Calculated properties

Task: estimate the HSE06 hybrid DFT result for HO₃V in #9.
Answer: calculated bandgap 2.51 eV

Task: estimate the DD-r²SCANH with spin-orbit coupling result for BaO₈PbW₂ in #3.
Answer: calculated bandgap 4.75 eV